| formula | theory | remark | result | experimental value |
|---|---|---|---|---|
| Hf on InGaP2(001) | r²SCAN with HSE06 band edges | this method failed a lab check: a barrier's change between two contacts on one III–V crystal; this method failed a lab check: a barrier's change between two nitrides or other such compounds on Si or Ge | n-type Schottky barrier 0.795 eV; p-type Schottky barrier 0.939 eV | - |
| Im-3m Ta(100) on I4/mmm CaO2(001) | r²SCAN+rVV10 with HSE06 band edges | this method failed a lab check: a barrier's change between two metals on one substrate | n-type Schottky barrier 4.78 eV; p-type Schottky barrier 0.326 eV | - |
| Pt₃Te₄ (0001) contact to KLuS₂ (0001) | r²SCAN+rVV10 with HSE06 band edges | this method failed a lab check: a barrier's change between two metals on one substrate | n-type Schottky barrier 3.06 eV; p-type Schottky barrier 0.223 eV | - |
| rock-salt NbN (100) contact to HfSe₂ (0001) | r²SCAN+rVV10 with HSE06 band edges | this method failed a lab check: a barrier's change between two metals on one substrate | n-type Schottky barrier 0.157 eV; p-type Schottky barrier 0.842 eV | - |
| Td-WTe₂–monolayer arsenene interface | r²SCAN+rVV10 with HSE06 band edges | this method failed a lab check: a barrier's change between two contacts, against spectra | n-type Schottky barrier 1.18 eV; p-type Schottky barrier 0.929 eV | - |
| Sb (0001)–monolayer ZrS₂ interface | r²SCAN+rVV10 with HSE06 band edges | this method failed a lab check: a barrier's change between two contacts, against spectra | n-type Schottky barrier 0.250 eV; p-type Schottky barrier 1.74 eV | - |
| interface between W (110) and AlF₃ (011̄2) | r²SCAN+rVV10 with HSE06 band edges | - | n-type Schottky barrier 2.33 eV | - |
| CoAl (111) contact to KSmS₂ (0001), lattice match 4 | r²SCAN+rVV10 with HSE06 band edges | this method failed a lab check: a barrier's change between two metals on one substrate; 4f levels left out | n-type Schottky barrier 2.77 eV; p-type Schottky barrier 0.318 eV | - |
| Ca₂N–monolayer ZrS₂ interface | r²SCAN+rVV10 with HSE06 band edges | the sheet didn't stay whole; this method failed a lab check: a barrier's change between two contacts, against spectra | n-type Schottky barrier 0.276 eV; p-type Schottky barrier 1.71 eV | - |
| RuAl (111) contact to Na₃As (0001) | r²SCAN+rVV10 with HSE06 band edges | this method failed a lab check: a barrier's change between two metals on one substrate | n-type Schottky barrier -0.451 eV; p-type Schottky barrier 1.17 eV | - |
| CuMnAs (001) contact to CuInTe₂ (001) | r²SCAN+rVV10 with HSE06 band edges | this method failed a lab check: a barrier's change between two metals on one substrate | n-type Schottky barrier 0.629 eV; p-type Schottky barrier 0.202 eV | - |
| Ag (110) contact to Ca₃PN (110) | r²SCAN+rVV10 with HSE06 band edges | this method failed a lab check: a barrier's change between two metals on one substrate | n-type Schottky barrier 1.37 eV; p-type Schottky barrier 0.252 eV | - |
| Hf (101̄1) contact to SnO₂ (101) | r²SCAN+rVV10 with HSE06 band edges | this method failed a lab check: a barrier's change between two metals on one substrate | n-type Schottky barrier -0.497 eV; p-type Schottky barrier 3.35 eV | - |
| hexagonal YSi₂ (101̄1) contact to SnF₃ (111) | r²SCAN+rVV10 with HSE06 band edges | this method failed a lab check: a barrier's change between two metals on one substrate | n-type Schottky barrier 0.906 eV; p-type Schottky barrier 3.07 eV | - |
| ThSe (100) contact to KNbO₃ (100) | r²SCAN+rVV10 with HSE06 band edges | this method failed a lab check: a barrier's change between two metals on one substrate | n-type Schottky barrier -0.00695 eV; p-type Schottky barrier 3.30 eV | - |
| interface between Ag (001) and LiYF₄ (112) | r²SCAN+rVV10 with HSE06 band edges | - | n-type Schottky barrier 3.80 eV | - |
| TiRu (110) contact to RbDyO₂ (101̄4) | r²SCAN+rVV10 with HSE06 band edges | this method failed a lab check: a barrier's change between two metals on one substrate; 4f levels left out | n-type Schottky barrier 1.04 eV; p-type Schottky barrier 3.99 eV | - |
| NdSe (100) contact to Pb₂O₃ (101̄) | r²SCAN+rVV10 with HSE06 band edges | this method failed a lab check: a barrier's change between two metals on one substrate; 4f levels left out | n-type Schottky barrier 0.122 eV; p-type Schottky barrier 1.87 eV | - |
| ScAs on GaAs(001) | r²SCAN with HSE06 band edges | this method failed a lab check: a barrier's change between two contacts on one III–V crystal; this method failed a lab check: a barrier's change between two nitrides or other such compounds on Si or Ge | n-type Schottky barrier 1.06 eV; p-type Schottky barrier 0.166 eV | ScAs on GaAs: Schottky barrier for electrons 0.81 eV (n-type) |
| Si₀.₈Al₀.₂O₀.₇₆N₀.₇₆/4H-SiC heterojunction | r²SCAN with hybrid band edges | a learned potential made the glass; this method failed a lab check: barrier for electrons | CBO (Si₀.₈Al₀.₂O₀.₇₆N₀.₇₆ minus 4H-SiC) 1.94 eV | - |
| Ag (110) contact to KTbS₂ (101̄4) | r²SCAN+rVV10 with HSE06 band edges | this method failed a lab check: a barrier's change between two metals on one substrate; 4f levels left out | n-type Schottky barrier 0.743 eV; p-type Schottky barrier 2.40 eV | - |
| interface between Pb (001) and SnO2-terminated BaSnO₃ (001) | r²SCAN+rVV10 with HSE06 band edges | - | n-type Schottky barrier -0.203 eV | - |
| WC (101̄0) contact to cubic PbTiO₃ (100), lattice match 2 | r²SCAN+rVV10 with HSE06 band edges | this method failed a lab check: a barrier's change between two metals on one substrate | n-type Schottky barrier 1.03 eV; p-type Schottky barrier 1.68 eV | - |
| P4/mmm MnPt(110) on P6/mmm Li3N(10-10) | r²SCAN+rVV10 with HSE06 band edges | this method failed a lab check: a barrier's change between two metals on one substrate | n-type Schottky barrier 0.388 eV; p-type Schottky barrier 1.62 eV | - |
| WB₂ (0001) contact to CuAlSe₂ (110) | r²SCAN+rVV10 with HSE06 band edges | this method failed a lab check: a barrier's change between two metals on one substrate | n-type Schottky barrier 0.499 eV; p-type Schottky barrier 1.81 eV | - |
| CuAu₃ (100) contact to ZnGa₂O₄ (100) | r²SCAN+rVV10 with HSE06 band edges | this method failed a lab check: a barrier's change between two metals on one substrate | n-type Schottky barrier 1.46 eV; p-type Schottky barrier 2.96 eV | - |
| LaPd₃ (111) contact to CaO₂H₂ (0001) | r²SCAN+rVV10 with HSE06 band edges | this method failed a lab check: a barrier's change between two metals on one substrate | n-type Schottky barrier 1.72 eV; p-type Schottky barrier 4.42 eV | - |
| As (0001)–monolayer GeS interface | r²SCAN+rVV10 with HSE06 band edges | this method failed a lab check: a barrier's change between two contacts, against spectra | n-type Schottky barrier 1.23 eV; p-type Schottky barrier 1.17 eV | - |
| V₃Sn (111) contact to CsICl₂ (011̄2) | r²SCAN+rVV10 with HSE06 band edges | this method failed a lab check: a barrier's change between two metals on one substrate | n-type Schottky barrier 0.909 eV; p-type Schottky barrier 2.30 eV | - |
| Im-3m Nb(110) on Ima2 Ca2Ga2O5(110) | r²SCAN+rVV10 with HSE06 band edges | this method failed a lab check: a barrier's change between two metals on one substrate | n-type Schottky barrier 0.420 eV; p-type Schottky barrier 3.58 eV | - |
| Zr₅Si₃/CdZnTe₂ (110) | r²SCAN with HSE06 band edges | this method failed a lab check: a barrier's change between two contacts on one III–V crystal; this method failed a lab check: a barrier's change between two nitrides or other such compounds on Si or Ge | n-type Schottky barrier 0.239 eV; p-type Schottky barrier 1.24 eV | - |
| TiGe₂/CdSe (101̄0) | r²SCAN with HSE06 band edges | this method failed a lab check: a barrier's change between two contacts on one III–V crystal; this method failed a lab check: a barrier's change between two nitrides or other such compounds on Si or Ge | n-type Schottky barrier -0.165 eV; p-type Schottky barrier 1.58 eV | - |